With r2SCAN-D4//ωB97X-D3(BJ), we obtain for the gas-phase ion-pair formation e⁻ + SiMe2(NMe2)2 → SiMe2(NMe2)⁺ + NMe2⁻ + e⁻ (remark: not checked against measurements) a thermochemical threshold at 0 K of 8.84 eV.
Calculations on the gas-phase dissociative electron attachment e⁻ + RuOF2 → RuOF⁻ + F with B2GP-PLYP-D3(BJ)//ωB97X-D3(BJ) (remark: not checked against measurements; a ground state's spin is unsure) yield a thermochemical threshold at 0 K of 2.40 eV.
Calculations on dissociative electron attachment to gas-phase GaF<sub>2</sub>I yielding GaFI⁻ + F with r2SCAN-D4//ωB97X-D3(BJ) (remark: not checked against measurements) yield a thermochemical threshold at 0 K of 2.07 eV.
Calculations on the gas-phase dissociative electron attachment e⁻ + SnCl(OH)3 → SnCl(OH)2 + OH⁻ with B2GP-PLYP-D3(BJ)//ωB97X-D3(BJ) (remark: not checked against measurements) yield a thermochemical threshold at 0 K of 1.93 eV.
Calculations on the gas-phase dissociative ionization e⁻ + ZnFBr → ZnF⁺ + Br + 2 e⁻ with B2GP-PLYP-D3(BJ)//ωB97X-D3(BJ) (remark: not checked against measurements) yield a thermochemical threshold at 0 K of 13.22 eV.
Calculations on the FeS + S⁻ channel of DEA to gaseous FeS<sub>2</sub> with r2SCAN-D4//ωB97X-D3(BJ) (remark: not checked against measurements; a ground state's spin is unsure) yield a thermochemical threshold at 0 K of 0.86 eV.
With ωB97M-V//ωB97X-D3(BJ), we obtain for the gas-phase dissociative electron attachment e⁻ + AlMe2(NHtBu) → AlMe(NHtBu)⁻ + CH3 (remark: not checked against measurements) a thermochemical threshold at 0 K of 2.62 eV.
With B2GP-PLYP-D3(BJ)//ωB97X-D3(BJ), we obtain for the gas-phase dissociative electron attachment e⁻ + BCl3(NHMe2) → BCl3⁻ + HNMe2 (remark: not checked against measurements) a thermochemical threshold at 0 K of 0.90 eV.